Computed values

crystal, case, method, remark, result
N on O's site in amorphous InGaZnO4, "at an O site originally bonded to Ga at 2.02 Å, In at 2.11 Å, In at 2.16 Å, In at 2.29 Å, Fermi level at the conduction band minimum, against ½N2 and ½O2", HSE06 (relaxed in HSE06), "a learned potential made the glass; not checked against measurements, and a related check on crystals missed; one site in one model; includes a lasting rearrangement of the glass", formation energy (charge +1) 5.89 eV
SiH3SiH2 adsorbed on I-precovered (6.5 nm⁻²) Si-terminated TaSi2(10-12), simulation cell of 1.53 nm² in the surface plane, RPBE//rev-vdW-DF2, the same calculation in rev-vdW-DF2 missed its lab check on clean surfaces; the surface itself rearranges; an adsorbed state may be short-lived; the search may have missed a lower arrangement of the layer, formation energy (against SiH4(g) and H2(g)) 1.88 eV; change in adsorption energy from the clean surface (positive if weaker) 2.34 eV
SiCl(ads) on Si-precovered Rh(111) with an Si areal density of 15.9 × 10^14 cm⁻², simulation cell of 1.01 nm² in the surface plane, r²SCAN+rVV10//rev-vdW-DF2, the same calculation in rev-vdW-DF2 missed its lab check on clean surfaces; the slab's lower magnetic state isn't used, "formation energy (against SiH4(g), HCl(g) and H2(g)) -1.48 eV; change in adsorption energy from the clean surface (positive if weaker) 1.60 eV"
COOH adsorbed on Ru(0001) precovered with 11.8 O per nm², 1.02 nm² cell, r²SCAN+rVV10//rev-vdW-DF2, the same calculation in rev-vdW-DF2 missed its lab check on clean surfaces, "formation energy (against H2O(g), CH4(g) and H2(g)) 1.84 eV; change in adsorption energy from the clean surface (positive if weaker) 0.74 eV"
"O vacancy near the SiO2/Si0.5Ge0.5(001) interface, with Si0.5Ge0.5 strained to Si", "interface 2, 4.5 Å into a-SiO2, site CN = 2 (Si), ε_F at VBM of Si0.5Ge0.5, μ set by the O2 molecule", DFT (r2SCAN), one site in one model; not checked against measurements, formation energy (charge +1) 8.44 eV; formation energy (charge 0) 5.90 eV
nitrogen incorporated in place of oxygen in an amorphous In-Zn-O network (In-to-Zn ratio of 2 to 1), "site average, E_F at the conduction-band edge, referenced to ½N2 and ½O2", HISS, "a learned potential made the glass; not checked against measurements, and a related check on crystals missed", formation energy (charge +1) 5.45 eV; formation energy (charge -1) 4.17 eV
H_i near the Si3N4/Al0.25Ga0.75N interfaces (polar faces of Al0.25Ga0.75N), "1.4 Å into the amorphous Si3N4 from interface 1, the metal face, (0001), of Al0.25Ga0.75N against Si3N4, bonded to 1 N at charge +1, bonded to 1 Si at charge -1, Fermi level at the VBM of Al0.25Ga0.75N, against H2 molecules", DFT (r2SCAN), one site in one model; the defect moves or rebonds away from this site; not checked against measurements, formation energy (charge -1) 2.63 eV
V_O near the a-HfO2/a-InGa3Zn2O8 interface, "with the Fermi level at the a-InGa3Zn2O8 VBM and O2 molecules as reference state, 3.0 Å into a-HfO2 from interface 2, 3 hafnium neighbors", DFT (r2SCAN), one site in one model; not checked against measurements, formation energy (charge +1) 3.62 eV
Al(CH3CH(CH2)CH3)(N(CH3)2) adsorbed on Al-terminated Al3Ta(110), -, RPBE//rev-vdW-DF2, the same calculation in rev-vdW-DF2 missed its lab check, "formation energy (against Al(s), CH4(g), NH3(g) and H2(g)) 4.65 eV"
interstitial O in non-crystalline In-Ga oxide of metal ratio In:Ga = 2:1, "at a site where it rests at charge 0 as a peroxide ion, with O bonded to Ga at 1.96 Å, Ga at 2.23 Å, and O bonded to Ga at 1.96 Å, In at 2.28 Å, Fermi level at the conduction band minimum, against ½O2", DD-PBE0, "a learned potential made the glass; not checked against measurements, and a related check on crystals missed; one site in one model", formation energy (charge 0) 1.22 eV; formation energy (charge -2) -0.95 eV
interstitial H near the interface of Si4O5N2 on Si(001), "1.9 Å into the amorphous Si4O5N2 from interface 2, bonded to 1 N at charge +1, bonded to 1 Si at charge -1, Fermi level at the VBM of Si, against H2 molecules", HISS, one site in one model; its depth differs with its charge; not checked against measurements, formation energy (charge -1) 2.29 eV
interstitial H in amorphous In-Zn oxide (In:Zn = 5:1), "mean over sites, Fermi level at the conduction band minimum, against ½H2", DFT (r2SCAN), a learned potential made the glass; not checked against measurements, "formation energy (charge +1) -1.41 eV; formation energy (charge -1, counting only the hydride at -1) 1.64 eV"